DFT results

- bare NiSi(010), in the setting Pnma, whose b is the shortest axis, Br atom (bonded to Si of the surface) of reacted SiBr4 (split into Br3Si (on Ni and Si) and Br (on Si)), coverage 0.89 per nm²: r²SCAN ΔSCF on r²SCAN+rVV10 geometries (remark: its lab check passed, but had no case like this; the thin slab distorts; the surface is metastable, as it has a lower form; other products may be lower) core-level Br 3d5/2 binding energy (from the Fermi level, calibrated to one measured line) 68.83 eV
- gas-phase reaction V(NtBu)(NEtMe)3 → V(NtBu)(NEtMe)2 + NEtMe: ωB97M(2)//PBE0-D3(BJ) (remark: not checked against measurements; far from the other functionals) bond dissociation enthalpy at 298 K 325.4 kJ/mol
- polar orthorhombic (Pca21) ZrO2 with Y on 3.12% of the cation sites and Nb on 3.12% of the cation sites, fully relaxed, one Zr30YNbO64 SQS, uniform switching through the tetragonal P4_2/nmc structure: LDA (remark: the same calculation in r2SCAN+rVV10 missed its lab check; real films switch at far lower fields) intrinsic coercive field from the path's steepest slope (forward) 10.3 MV/cm, intrinsic coercive field from the path's steepest slope (backward) 10.5 MV/cm
- low-density amorphous InGaZnO4 (5.24 g/cm³), Ga atom (with a share of the trapped electrons; neighbours O at 1.86, 1.87 and 1.91 Å; nearest metal In at 2.64 Å; 2.85 Å from the defect) at interstitial H (charge -1; as a hydroxyl; nearest metals Zn at 2.7 Å, In at 2.8 Å, Ga at 2.8 Å, In at 3.0 Å and Zn at 3.1 Å): LAK ΔSCF on r²SCAN geometries (remark: not checked against measurements; a learned potential made the glass; metals trap two of the electrons, and in HSE06 such forms are almost never as stable as charge +1; includes a lasting rearrangement of the glass; without the cell's charged background, about 0.2 eV higher per unit of positive charge) core-level Ga 2p binding-energy shift (relative to its element's mean in the defect-free film) -0.61 eV
- amorphous mixed oxide of indium, gallium and zinc in the atomic proportions 4:2:3, In atom (bonded to 6 O at 2.09 to 2.31 Å), non-defective cell, melt-quench realization 2: r2SCAN (remark: such values missed their lab check, which had only other elements; a learned potential made the glass) quadrupole coupling C_Q of ¹¹⁵In -152 MHz, field-gradient asymmetry η 0.36
- formation of MoO(OH)Br2I from MoO2Br2 and HI via gas-phase addition: CCSD(T)//ωB97X-D3(BJ) (remark: not checked against measurements; part of the path wasn't followed, so the barrier may be higher; its basis overbinds saddles with such heavy atoms, so the barrier is probably too low) activation enthalpy at 298 K (from separated reactants, singlet path) 65.4 kJ/mol
- reaction Ir(acac)3* → Ir(CH3C(O)CC(CH3)O)(acac)2* + H* on Ir(111) precovered with 1.2 acac per nm², 1.61 nm² cell, acac: acetylacetonate: RPBE//rev-vdW-DF2 (remark: the reactant is unbound in this method, so this means little) activation barrier from the adsorbed reactant 0.35 eV
- gas-phase electron-impact dissociative ionization e + CrF4 → CrF3⁺ + F + 2e: PBE0-D3(BJ)//ωB97X-D3(BJ) (remark: not checked against measurements) thermochemical threshold energy at 0 K 15.08 eV
- polar orthorhombic (Pca21) Hf0.5Zr0.5O2 with Er on 12.5% of the cation sites and compensating vacancies on 3.12% of the O sites, stress-free, one quasi-random Hf14Zr14Er4O62 cell, single domain, axis 1 the long one and 3 along the polarization as counted from fluorite: PBEsol (remark: not checked against measurements) elastic constant C44 69 GPa, elastic constant C55 58 GPa, elastic constant C66 94 GPa
- bare tungsten(110), reaction Hf(OtBu)4 → C16H35HfO4* + H* (by C-H scission; Hf(OtBu)4 = tetrakis(tert-butoxo)hafnium), in-plane cell area 1.48 nm²: r²SCAN+rVV10 C-H distance at the transition state (a bond that the reaction breaks) 1.47 Å, lower bound on the transition state's imaginary frequency 1180 cm-1, zero-point correction to the transition-state energy (relative to the separated reactants) -0.22 eV
- atomic H/Pt(111), clean surface, at an adsorbate coverage of 0.94 per square nanometre: RPA@PBEsol//r²SCAN+rVV10 adsorption energy (negative if bound) -2.77 eV
- gaseous SiH2FCl, name: chlorofluorosilane: ωB97X-D3(BJ) H-Si-H angle 114 degrees